DFT results

compound, space group, method, result, experimental value
tetragonal PtBe12, #139, DFT-r2SCAN, theoretical density 4.61 g/cm3; energy relative to competing phases 130 meV atom⁻¹; cohesive energy of the solid 4.04 eV/atom; electronic DOS g(E_F) 0.13 per eV per atom, density 4.521 g/cm³ (X-ray density)
orthorhombic SmScSeS2, #33, DFT-r2SCAN, theoretical density 4.93 g/cm3; energy relative to competing phases -1 meV atom⁻¹, -
monoclinic Mg2CdZn2S5, #4, DFT-r2SCAN, theoretical density 3.43 g/cm3; energy relative to competing phases 18 meV atom⁻¹; cohesive energy of the solid 3.43 eV/atom, -
tetragonal AgZn2AlTe4, #121, r2SCAN+rVV10, theoretical density 5.52 g/cm3; energy relative to competing phases 5 meV atom⁻¹; cohesive energy of the solid 3.00 eV/atom, -
triclinic GaCl2F, #2, r2SCAN+rVV10, theoretical density 3.21 g/cm3; energy relative to competing phases 41 meV atom⁻¹; cohesive energy of the solid 3.49 eV/atom, -
chernovite (yttrium arsenate), -, DFT-r2SCAN, theoretical density 4.81 g/cm3; energy relative to competing phases -188 meV atom⁻¹; cohesive energy of the solid 5.65 eV/atom, density 4.87 g/cm³ (chernovite)
cubic cesium tin chloride, -, r2SCAN+rVV10, theoretical density 3.53 g/cm3; energy relative to competing phases 27 meV atom⁻¹; cohesive energy of the solid 3.33 eV/atom, "CsSnCl3 (monoclinic, P21/c): density 3.46 g/cm³ (single crystal, X-ray density)"
monoclinic Rb4Sr2ZrNbO7N, #7, r2SCAN+rVV10, theoretical density 5.05 g/cm3; energy relative to competing phases 45 meV atom⁻¹; cohesive energy of the solid 5.25 eV/atom, -